Simulation summary

compound & case & theory & remark & decadic logarithm of the rate per available site in 1/s, from the gas phase over the barrier, at 1 Torr and 400 °C \\
\hline
α-cristobalite SiO2(101) with 4.9 single silanols per nm² & reaction O-AlEt2* + O3 → O-AlEt(CH2CH2-OOOH)* (oxidant's insertion; following O-H* + AlEt3 → O-AlEt2* + C2H6; the grafted Al is bonded to one O and one OH of the surface), 1.63 nm² cell & transition-state theory on ωB97M-V//r2SCAN+rVV10 & not checked against measurements; a higher saddle may lie on the way; a lower path may exist; a spin crossing wasn't calculated; one determinant describes ozone poorly & 3.8 \\